Simulation summary

[r2SCAN] diamond-cubic Ge (Fd-3m), Li on Ge's site: distance between Li and its nearest neighbor Ge in the -2 charge state = 2.33 Å, Δr(Li) from the lattice site, q = -2 = 0.36 Å, distance between Li and its nearest neighbor Ge in the -3 charge state = 2.26 Å, Δr(Li) from the lattice site, q = -3 = 0.34 Å